Calculated properties

Calculations on C$_4$H$_6$O$_3$S$_2$ (P2$_1$/c) with r²SCAN+rVV10 yield a mean Bader basin volume (C) of 8.1 Å³, a mean Bader basin volume (H) of 5.4 Å³, a mean Bader basin volume (O) of 15.4 Å³ and a mean Bader basin volume (S) of 26.6 Å³.
Calculations on Zr$_3$Pt$_4$ intermetallic (R$\bar{3}$) with r2SCAN meta-GGA yield a mean Bader basin volume (Zr) of 12.7 Å³ and a mean Bader basin volume (Pt) of 22.3 Å³.